KNa₂BN₂ (space group I4/mmm, no. 139) by the study of doping limits (r2SCAN+rVV10, against HSE06's band edges) → n-type doping limit below the conduction-band bottom 0.21 eV, p-type doping limit above the valence-band top 0.56 eV, higher doping limit 0.56 eV